First-principles data

r2SCAN predicts that Bi at the S position (Bi_S) in CsGdS2 (P6_3/mmc, #194) (1 in 16) has a highest spin moment of any atom of 7.028 Bohr magnetons.